compound	case	theory	remark	ratio of the proton's diffusivity to the deuteron's (at 100 °C)	ratio of the proton's diffusivity to the deuteron's (at 200 °C)	ratio of the proton's diffusivity to the deuteron's (at 300 °C)	ratio of the proton's diffusivity to the deuteron's (at 400 °C)
interstitial H in amorphous In-Ga-Zn oxide (In:Ga:Zn = 2:2:1)	168-atom sample no. 8	r2SCAN + transition-state theory	a learned potential made the glass; not checked against measurements	1.3	1.2	1.2	1.2